formula & symmetry & system & functional & remark & result \\
\hline
Al3Zr & Pm-3m, #221 & randomly distributed substitutional Zr on Al sites, concentration 8% on the aluminum sublattice, 5.8 per 100 sites overall, frozen ions, orientationally averaged & LDA + Kubo-Greenwood on PBEsol geometries & not checked against measurements & residual resistivity 100 μΩ cm; residual resistivity per defect concentration 17 μΩ cm per % of sites \\
gas-phase abstraction Ir(EtCp)(cod) + H → Ir(cyclo[C(CHCH3)CHCHCHCH])(cod) + H2 & - & cod: 1,5-cyclooctadiene & ωB97M-V//ωB97X-D3(BJ) & - & Eckart tunneling factor at the highest transition state (100 °C) 3.4; Eckart tunneling factor at the highest transition state (200 °C) 2.1; Eckart tunneling factor at the highest transition state (300 °C) 1.7; Eckart tunneling factor at the highest transition state (400 °C) 1.5 \\
gaseous Co(O)H2 & - & name: dihydridooxocobalt & ωB97M-V//ωB97X-D3(BJ) & not checked against measurements; the double hybrid and the other functionals disagree; a species has a lower, rearranged form; the neutral has a lower form & vertical electron affinity 1.90 eV \\
amorphous Si3N4 with F and NH surface densities of 4.3 and 4.3 nm⁻², respectively & - & etch step (*N)2SiF2 + FNO(g) → (*N)SiF3 + *N(NO) (FNO breaking the Si-N back bond; once the site has reacted with 1 HF), 1.16 nm² slab cell, reaction at the Si with starting bonds of 1.58 and 1.58 Å to F and 1.72 and 1.74 Å to N, of which the 1.72 Å one is cleaved & RPBE//r²SCAN+rVV10 & r2SCAN+rVV10 missed its lab check on barriers; a lower path may exist; its edge-sharing tetrahedra may be unusually reactive; one patch of a glass that a learned potential made; one site of one small amorphous model; the surface is metastable, as it has a lower form & activation barrier (from the adsorbed state) 0.88 eV; transition-state energy (relative to the separated reactants) 0.83 eV; reverse barrier 1.17 eV; overall barrier (largest rise from any state to a later one) 0.98 eV \\
Sc3Rh5B2 & P4/mbm, #127 & relaxed using the r2SCAN functional & r²SCAN + Boltzmann transport with a constant mean free path & not checked against measurements & transverse orbital magnetoresistance Δρ/ρ (averaged over three axes, with field times mean free path at 100 T nm) 3.2 %; transverse orbital magnetoresistance Δρ/ρ (averaged over three axes, with field times mean free path at 1000 T nm) 65 %; longitudinal orbital magnetoresistance Δρ/ρ (averaged over three axes, with field times mean free path at 100 T nm) 1.8 %; longitudinal orbital magnetoresistance Δρ/ρ (averaged over three axes, with field times mean free path at 1000 T nm) 34 % \\
adsorbed Mo(HBr)N on β-phase Mo2N(001) with a mixed Mo–N termination & - & - & r²SCAN+rVV10//rev-vdW-DF2 & the same calculation in rev-vdW-DF2 missed its lab check & formation energy (against Mo(s), HBr(g), NH3(g) and H2(g)) 0.61 eV \\
the gas-phase dissociative ionization e⁻ + InCpMe → InMe + Cp⁺ + 2 e⁻ & - & - & B2GP-PLYP-D3(BJ)//ωB97X-D3(BJ) & not checked against measurements & thermochemical threshold energy at 0 K 9.44 eV \\
two-atom system of uncharged Ne and Au in free space & - & lowest-energy electronic solution found, vs. two non-interacting atoms & scalar-relativistic ωB97M-V & not checked against measurements & interaction energy (0.25 Å apart) 7582.5 eV; interaction energy (0.3 Å apart) 4856.5 eV; interaction energy (0.35 Å apart) 3261.3 eV; interaction energy (0.4 Å apart) 2280.0 eV; interaction energy (0.45 Å apart) 1636.4 eV; interaction energy (0.5 Å apart) 1193.1 eV \\
bare Ru(0001) versus methylated amorphous SiO2 (a model of SiOCH), with 2.8 Si-CH3 and 1.4 OH per nm² & - & initial uptake of RuO4 after the inhibitor butylphosphonic acid (100 Pa; a full layer wherever it stays), gas-phase precursor at a pressure of 10 Pa & transition-state theory on optB88-vdW//r²SCAN+rVV10 (no better than guessing on published processes) & r2SCAN+rVV10 missed its lab check on sticking probabilities; first steps on ideal surfaces, not a film's selectivity; one patch of a glass that a learned potential made; the slab may have a lower form; this approach missed its lab check on selectivity; uptake on Ru(0001) may be too low; uptake on SiOCH may be too low & log10 of the uptake rate on Ru(0001) over that on SiOCH (250 °C) 1.3 \\
the aqueous equilibrium [B(HO2)(OH)3]⁻ ⇌ [B(O2)(OH)3]²⁻ + H⁺ & - & ligand, in any protonation state: peroxide & PBE0-D3(BJ)/SMD//B3LYP-D4 with no outer waters and a literature proton hydration energy & the same calculation in ωB97M-V/SMD missed its lab check; the method's mean absolute error on like measurements is 4.1 log units & pKa at 25 °C 25.6 \\
(La, Al) co-substituted perovskite CaTiO3 (4 La on Ca sites and 4 Al on Ti sites per 8 formula units) & - & single SQS, zero stress, space group P1, pseudocubic axes with a ≤ b ≤ c & DFT-PBEsol & the same calculation in PBEsol on the r2SCAN+rVV10 structure missed its lab check & optical permittivity along a 5.26; optical permittivity along b 5.25; optical permittivity along c 5.31 \\
Al3Li & Pm-3m & interstitial Li & LAK + defect scattering theory & not checked against measurements; a host atom left its site as it relaxed & residual resistivity in the dilute limit 2.57 μΩ cm per at.% \\
substitutional Sc at a site 4.4 Å below the Ir(111) surface & - & - & r²SCAN+rVV10 on rescaled rev-vdW-DF2 geometries & the same calculation in rev-vdW-DF2 missed its lab check on pure metals & substitution energy (Sc taken from solid Sc, Ir returned to solid Ir) -2.24 eV \\
reaction Al(CH3CH(CH2)CH3)2(acac)* → Al(CH3CH(CH2)CH3)2* + acac* on Al-terminated RuAl(100) & - & acac: acetylacetonate & harmonic transition-state theory on rev-vdW-DF2 & this method missed its lab check on barriers; a lower path, on which other bonds change too, may exist; a much lower path may exist; no saddle, and the path may rise further & log10 of the forward rate constant in s⁻¹ (200 °C) -11.6; log10 of the forward rate constant in s⁻¹ (300 °C) -7.0; log10 of the forward rate constant in s⁻¹ (400 °C) -3.8; log10 of the backward rate constant in s⁻¹ (300 °C, per site at unit coverages) 5.3; log10 of the reaction probability per collision from the gas (300 °C) -2.6 \\
Si-terminated fluorite CoSi2(111) / 4 atomic planes of bcc W(110) / Si-terminated fluorite CoSi2(111) junction & - & written from the bottom layer up, lattice-matched with 8:15:8 surface cells, strains up to 3.4%, close-packed rows misoriented by 5° at the lower interface and 5° at the upper, upper lead in the same crystal orientation as the lower & PBEsol + Landauer transport & the same calculation in r2SCAN missed its lab check on sharp joins of pure metals; an idealized interface & specific resistance 3.07 fΩ m²; mean electron reflection probability 71.7 %; Landauer conductance per area 0.2337 ×10¹⁵ S/m² \\
coincidence interface of Ir(111) with Si-terminated 3C-SiC(111) & - & 4:3 heterointerface supercell, azimuthal angle 30°, misfit strain of 1.9% and 1.9% accommodated in SiC & DFT-r2SCAN & this method missed its lab check; an idealized interface & work of adhesion 4.42 J/m² \\
gaseous RuOBr2 & - & name: dibromooxoruthenium & binary-encounter-Bethe (BEB) theory on Hartree-Fock orbitals with an ωB97M-V threshold & not checked against measurements; Hartree-Fock's electronic state may differ from DFT's; a ground state's spin is unsure & total electron-impact ionization cross section at 70 eV 12.7 Å²; total electron-impact ionization cross section at 100 eV 12.3 Å²; total electron-impact ionization cross section at 200 eV 9.82 Å²; total electron-impact ionization cross section at 500 eV 5.81 Å²; total electron-impact ionization cross section at 1000 eV 3.54 Å² \\
gaseous PdCl⁻ & - & singlet, anion of: palladium monochloride & ωB97X-D3(BJ) & - & Pd-Cl distance 2.336 Å \\
bare a-InGaZnO4 & - & surface O atom (bonded to Ga, Zn and In, and to In of the adsorbate; 1.9 Å below the adsorbate-free surface's top heavy atom) beside intact adsorbed In(NMe2)3, surface coverage 0.86 nm⁻² & r²SCAN ΔSCF on r²SCAN+rVV10 geometries & its lab check passed, but had no case like this; one small patch, and a learned potential made the glass & core-level O 1s binding energy (from the vacuum level of the adsorbate-free surface, calibrated to one measured line) 536.04 eV; core-level O 1s binding-energy shift (relative to the substrate's own line) 0.00 eV; initial-state part of the O 1s shift (relative to the substrate's own line) 0.08 eV; final-state (screening) part of the O 1s shift (relative to the substrate's own line) -0.08 eV \\
W2C & P-31m, #162 & Co diffusing by the vacancy mechanism, W-site substitutional–vacancy pair, vacancy also on the W site & DFT-r2SCAN & - & Bader charge of Co (at the transition state) 0.30 e; magnetic moment of Co (at the transition state) 1.46 μB; relaxation volume (at the transition state) -7.0 Å³; shortest Co-C distance (at the transition state) 2.04 Å; shortest Co-W distance (at the transition state) 2.59 Å \\
uncovered W(110) surface & - & reaction RuCp2 → Ru(C5H5)* + C5H5* (dissociative adsorption), 1.13 nm² supercell & r²SCAN+rVV10 & this method missed its lab check on barriers; a lower path may exist; the saddle may be that of another motion & activation barrier (from the adsorbed state) 0.93 eV; transition-state energy (relative to the separated reactants) -0.28 eV; reverse barrier 4.74 eV; overall barrier (largest rise from any state to a later one) 0.93 eV \\
Ge (001) (2x1, otherwise H-covered, dimer partner of first atom: 1 Sb) & - & reaction Cl* + H* → HCl(g) (recombinative desorption) at neighbouring atoms of two dimers in one row (Ge-Cl and Ge-H), Sb site unoccupied by H, 2.56 nm² periodic cell & rev-vdW-DF2//r²SCAN+rVV10 & not checked against measurements & reaction energy (to the separated products) 1.88 eV \\
thermal atomic layer deposition of Mo on Mo(110) from Mo(CH2CHCH2)4 and NH3, with Mo(CH2CHCH2)4 dosed first & - & doses: 10 Pa for 2 s then 100 Pa for 10 s, with 5 s purges & a mean-field microkinetic model on RPBE//rev-vdW-DF2 (worse than guessing on published processes) & this model missed its lab check; the precursor already loosens a ligand as it lands; the model has no sink for the precursor's carbon, so any that stays limits growth; no growth of Mo, with solid C favoured; that may be false, as this functional puts deposition too far uphill & net Mo growth per cycle (100 °C) 0.00 atoms/nm²; net Mo growth per cycle (200 °C) 0.00 atoms/nm²; net Mo growth per cycle (300 °C) 0.00 atoms/nm²; net Mo growth per cycle (400 °C) 0.00 atoms/nm² \\
NiSi2 & - & close-packed step with a triangular microfacet (type B) between (111) terraces, fluorite structure, unreconstructed, terrace ending in a whole Si-Ni-Si layer, one layer high, from the vicinal (331) surface with terraces 7.7 Å wide, second lowest-energy edge termination in PBEsol at midway chemical potentials, whose least coordinated atom is Ni with 4 neighbours, with 1 fewer Si atom per period than the crystal and its terraces would have, for the Ni atom with 4 neighbours within 2.80 Å & DFT-PBEsol & - & outward displacement from the bulk site (normal to the vicinal surface) -0.19 Å; mean change in its bond lengths from the bulk -3.3 %; centre of its occupied d states (relative to the Fermi level) -2.09 eV \\